Simulation summary

| crystal | space group | system | functional | result |
|---|---|---|---|---|
| trigonal Hf3S3SeTe2 | P31m | +1.12% shear deformation between [11-20] and [0001] | optB88-vdW | E(ε) − E(0) 0.094 meV per atom; shear stress σ_s 0.106 GPa |
| rutile germanium(IV) oxide | P42/mnm | biaxial ε_∥ = +1%, (110) plane | PBEsol | E(ε) − E(0) 3.606 meV per atom; average in-plane stress (σ_xx + σ_yy)/2 (tensile > 0) 6.134 GPa |
| Hf2S | P63/mmc | +2.4% biaxial strain in the (10-10) plane, other dimensions held | PBEsol | E(ε) − E(0) 22.44 meV per atom; average in-plane stress (σ_xx + σ_yy)/2 (tensile > 0) 7.487 GPa |
| rhombohedral TaCu3S3Te | R3m | +2.25% shear deformation between [0001] and [1-100] | PBEsol | E(ε) − E(0) 1.184 meV per atom; shear stress σ_s 0.795 GPa |
| chalcostibite copper antimony disulphide | - | +3% strain along the [100] axis, no transverse cell relaxation | r2SCAN | E(ε) − E(0) 6.185 meV per atom; applied uniaxial stress (σ > 0 for tension) 3.056 GPa |
| trigonal AlAsSiSe | P3m1 | uniaxially strained by -1% along [11-20] | LDA | E(ε) − E(0) 0.764 meV per atom; applied uniaxial stress (σ > 0 for tension) -1.053 GPa |
| hexagonal MoN2 (molybdenum dinitride) | P-6m2 | biaxial ε_∥ = -1%, (0001) plane | r2SCAN | E(ε) − E(0) 4.285 meV per atom; average in-plane stress (σ_xx + σ_yy)/2 (tensile > 0) -6.889 GPa |
| SiSn | Pmma | +2.4% biaxial strain in the (001) plane | PBEsol | E(ε) − E(0) 7.751 meV per atom; average in-plane stress (σ_xx + σ_yy)/2 (tensile > 0) 2.018 GPa |
| kesterite Cu2ZnGeS4 | I-4 | +2% biaxial strain in the (100) plane | PET-OMAD-S+D3(BJ) (machine-learned potential) | E(ε) − E(0) 3.748 meV per atom; average in-plane stress (σ_xx + σ_yy)/2 (tensile > 0) 1.720 GPa |
| monoclinic Au2ScLuO6 | P2/m | biaxial ε_∥ = +3%, (100) plane | r2SCAN | E(ε) − E(0) 25.77 meV per atom; average in-plane stress (σ_xx + σ_yy)/2 (tensile > 0) 9.815 GPa |
| trigonal Al2GaBP4 | P3m1 | biaxial ε_∥ = +1.5%, (0001) plane | optPBE-vdW | E(ε) − E(0) 4.975 meV per atom; average in-plane stress (σ_xx + σ_yy)/2 (tensile > 0) 2.785 GPa |
| tetragonal Mg4Rb2KCsP4 | I4mm | biaxial ε_∥ = +2%, (100) plane | r2SCAN | E(ε) − E(0) 4.042 meV per atom; average in-plane stress (σ_xx + σ_yy)/2 (tensile > 0) 1.125 GPa |
| La6Cu3Ni | Amm2 | +1% uniaxial strain along [010], other dimensions held | HSE06 | E(ε) − E(0) 0.547 meV per atom; applied uniaxial stress (σ > 0 for tension) 0.673 GPa |
| tetragonal CoRuZrSc | P4mm | biaxial ε_∥ = +2.4%, (100) plane | PET-OMat-S (machine-learned potential) | E(ε) − E(0) 16.09 meV per atom; average in-plane stress (σ_xx + σ_yy)/2 (tensile > 0) 6.277 GPa |
| Ti2W3 | R-3m | +2% biaxial strain in the (0001) plane | MACE-MPA-0 (machine-learned potential) | E(ε) − E(0) 12.40 meV per atom; average in-plane stress (σ_xx + σ_yy)/2 (tensile > 0) 6.135 GPa |
| tetragonal Zr3Mg | I4/mmm | biaxial ε_∥ = -0.75%, (001) plane | EAM (force field) | E(ε) − E(0) 0.660 meV per atom; average in-plane stress (σ_xx + σ_yy)/2 (tensile > 0) -0.647 GPa |
| Pb5CdS5Se | P3m1 | +2% uniaxial strain along [0001] | MACE-MPA-0 (machine-learned potential) | E(ε) − E(0) 1.246 meV per atom; applied uniaxial stress (σ > 0 for tension) 0.726 GPa |
| orthorhombic Cd2PbS3 | Imm2 | +4.5% strain along the [001] axis, no transverse cell relaxation | r2SCAN | E(ε) − E(0) 9.909 meV per atom; applied uniaxial stress (σ > 0 for tension) 2.462 GPa |
| rhombohedral IrKS2 | R3m | uniaxially strained by +1.5% along [0001] | MS0 | E(ε) − E(0) 1.180 meV per atom; applied uniaxial stress (σ > 0 for tension) 1.348 GPa |
| tetragonal BSi2As | I-42d | biaxial ε_∥ = +0.75%, (001) plane | r²SCAN+D3(BJ) | E(ε) − E(0) 1.322 meV per atom; average in-plane stress (σ_xx + σ_yy)/2 (tensile > 0) 1.746 GPa |
| monoclinic GaIn3As3Sb | Pm | +1.5% strain along the [001] axis, no transverse cell relaxation | PET-OMat-S (machine-learned potential) | E(ε) − E(0) 1.799 meV per atom; applied uniaxial stress (σ > 0 for tension) 1.270 GPa |
| trigonal Mg2Ag2Sr3P4 | P-3m1 | biaxial ε_∥ = +2%, (10-10) plane | PBEsol | E(ε) − E(0) 6.530 meV per atom; average in-plane stress (σ_xx + σ_yy)/2 (tensile > 0) 2.235 GPa |
| orthorhombic ordered Sn0.25Si0.25Ge0.5 | Pmm2 | -2.4% strain along the [100] axis, no transverse cell relaxation | GFN1-xTB (tight binding) | E(ε) − E(0) 5.125 meV per atom; applied uniaxial stress (σ > 0 for tension) -2.721 GPa |
| tetragonal ordered Sc0.5Al0.5N | P4/mmm | biaxial ε_∥ = +3.6%, (001) plane | PBEsol | E(ε) − E(0) 31.84 meV per atom; average in-plane stress (σ_xx + σ_yy)/2 (tensile > 0) 13.24 GPa |